Computed values

PBEsol + Boltzmann transport with a constant mean free path predicts that ReY3B7 in Cmcm (r2SCAN structure, axes a < c < b) (remark: not checked against measurements) has a transverse ordinary magnetoresistance Δρ/ρ_0 (three-axis mean, B × mean free path = 100 T·nm) of 3.1 %, a transverse ordinary magnetoresistance Δρ/ρ_0 (three-axis mean, B × mean free path = 1000 T·nm) of 70 %, a relative resistivity change from orbital motion in a longitudinal magnetic field, averaged over three axes at Bℓ = 100 T nm of 1.6 % and a relative resistivity change from orbital motion in a longitudinal magnetic field, averaged over three axes at Bℓ = 1000 T nm of 30 %.
a collision-limit estimate on PBE0-D3(BJ) predicts that the gas-phase reaction HfCl3Br → HfCl3 + Br (remark: not checked against measurements) has a log10 k_∞ (s⁻¹), upper bound, 200 °C of -30.9, a log10 k_∞ (s⁻¹), upper bound, 300 °C of -22.6 and a log10 k_∞ (s⁻¹), upper bound, 400 °C of -16.8.
RPBE//rev-vdW-DF2 predicts that SiHCl2* → SiCl2* + H* on Si/Ti-terminated Ti5Si3(0001) (remark: the program warned about an electronic state) has an E_a from the adsorbed reactant of 0.42 eV.
r2SCAN+rVV10 predicts that the reaction N-H* + AlMe3 → N-AlMe2* + CH4 (AlMe3 = trimethylaluminium) on a-Si3N4 with 4.3 NH2/nm² and 4.3 NH/nm² (1.16 nm² cell) (remark: not checked against measurements; its edge-sharing tetrahedra may be unusually reactive; one patch of a glass that a learned potential made; the slab has a lower form) has a reaction energy to the adsorbed products, relative to the separated reactants of -1.63 eV, a ΔE, separated reactants → separated products of -1.44 eV, a ΔE, separated reactants → separated products, annealed surface of -2.32 eV and a byproduct desorption energy, E_des of 0.19 eV.
B2GP-PLYP-D3(BJ)//ωB97X-D3(BJ) gives the gas-phase dissociation MnCp(OH) → Mn(OH) + Cp (remark: not checked against measurements) a bond dissociation energy at 0 K of 3.30 eV.
LAK with a full core hole on r2SCAN geometries predicts that an O atom (neighbours In at 2.09 Å (which has 6 O), In at 2.11 Å (6 O), In at 2.24 Å (6 O), In at 2.25 Å (6 O)) in amorphous 5:1:3 indium-gallium-zinc oxide (defect-free, quenched sample 1, 1 eV broadening, energy scale calibrated to ZnO's measured peak) (remark: such values missed their lab check; a learned potential made the glass) has a photon energy at which the O K-edge absorption cross section first reaches 0.25 Mb of 531.59 eV, an absorption-weighted mean photon energy ⟨E⟩ at the O K edge from 528 to 548 eV of 538.60 eV, an O K-edge XANES peak energy (peak 1 of 3) of 533.0 eV, a position of the 2nd of 3 oxygen K-edge absorption peaks of 538.0 eV and an O K-edge XANES peak position (peak 3 of 3) of 541.7 eV.
DD-PBE0 predicts that oxygen vacancy in amorphous InGaZnO4 (cooling rate 3 K/ps) (168-atom sample no. 7) (remark: a learned potential made the glass; not checked against measurements) has a long-range migration enthalpy E_m from the ground-state site, q = +2 of 1.41 eV.
PW6B95-D3(BJ)//ωB97X-D3(BJ) predicts that the product complex of the gas-phase silylation MoCl4 + Si2H6 → Mo(SiH3)Cl3 + SiH3Cl (triplet) (remark: not checked against measurements) has a ΔH_298 with respect to the isolated reactants of -15.7 kJ/mol.